First-principles data

At the HSE06 level, Al4AuCaGe2 (R-3m) shows a computed band-gap energy of 0.00 eV. At the optB88-vdW level, LaRa2PO6 (Fm-3m) shows an E_form of -2.95 eV atom⁻¹. At the r2SCAN level, AlB2N2P (I-4m2) shows a hole effective mass (harmonic mean over directions) of 0.393 mₑ. According to MACE-MPA-0 (machine-learned potential), ZnS (P3m1) (-1% biaxial strain in the (11-20) plane) has an E_strained − E_unstrained of 1.614 meV/atom and an average in-plane stress (tensile positive) of -1.287 GPa.